{"compound": "BaMgAg₄", "space_group": "#65", "system": "spin-orbit: if heavy", "method": "r2SCAN", "300 K resistivity of 8-nm-wide square nanowires from r2SCAN, corrected for spin-orbit interaction where applicable [uOhm cm]": 16.0}
{"compound": "Sc₂AsSe", "space_group": "#194", "system": "spin-orbit: if heavy", "method": "r2SCAN", "300 K resistivity of 8-nm-wide square nanowires from r2SCAN, corrected for spin-orbit interaction where applicable [uOhm cm]": 31.9}
{"compound": "YCF", "space_group": "#12", "system": "spin-orbit: if heavy", "method": "r2SCAN", "300 K resistivity of 8-nm-wide square nanowires from r2SCAN, corrected for spin-orbit interaction where applicable [uOhm cm]": 17.4}
{"compound": "Al₄Si", "space_group": "#87", "method": "r2SCAN", "300 K resistivity of 8-nm-wide square nanowires from r2SCAN, corrected for spin-orbit interaction where applicable [uOhm cm]": 11.7, "electron transport relaxation time τ_tr at 300 K (Drude model, r2SCAN, incl. any SOC correction) [fs]": 7.3, "ρ_ph(77 K) from Ziman's formula (r2SCAN, with any SOC correction) [uOhm cm]": 0.61, "ħω_p (r2SCAN, incl. any SOC correction) [eV]": 11.51, "r2SCAN phonon-limited temperature coefficient of resistivity α at 300 K with any correction for spin-orbit coupling [% per K]": 0.382, "ratio of worst-direction to best-direction resistivity in r2SCAN, after any SOC correction": 1.02}
{"compound": "Y2NiZn", "space_group": "Fm-3m", "system": "spin-orbit: if heavy", "method": "r2SCAN", "300 K resistivity of 8-nm-wide square nanowires from r2SCAN, corrected for spin-orbit interaction where applicable [uOhm cm]": 42.8}
{"compound": "GaAl₄B₆", "space_group": "#166", "system": "spin-orbit: if heavy", "method": "r2SCAN", "300 K resistivity of 8-nm-wide square nanowires from r2SCAN, corrected for spin-orbit interaction where applicable [uOhm cm]": 15.0}
{"compound": "SrNiSi₃", "space_group": "#107", "system": "spin-orbit: if heavy", "method": "r2SCAN", "300 K resistivity of 8-nm-wide square nanowires from r2SCAN, corrected for spin-orbit interaction where applicable [uOhm cm]": 28.6}
{"compound": "PdCuBe₄", "space_group": "#216", "system": "spin-orbit: if heavy", "method": "r2SCAN", "300 K resistivity of 8-nm-wide square nanowires from r2SCAN, corrected for spin-orbit interaction where applicable [uOhm cm]": 19.3}